Ho2Te5O13 [#2] / HSE06 (remark: 4f levels left out) / theoretical Eg 4.17 eV
Co2Fe6VO8(PO4)3 [#5] / r2SCAN+U / enthalpy of formation -2.00 eV/atom
Ge2Si3Se5 [#71] / r2SCAN+rVV10 / enthalpy of formation -0.10 eV/atom
CuMnTeO4F2 [Pna21] / r2SCAN+U / theoretical Eg^dir 0.56 eV
Zn2In2NbN5 [#4] / r2SCAN / volumetric mass density 6.34 g/cc / E_compound − E_competing phases 15 meV per atom / cohesive energy 4.21 eV/atom
Ni2Ge3 [#194], non-spin-polarized / r2SCAN / mean atomic volume 14.6 Å³ per atom
SnGeSe2 [#26] / HSE06 / theoretical Eg^dir 1.48 eV
Fe2Ga2VO8 [#8] / r2SCAN+U / magnetization M 0.00 μB per atom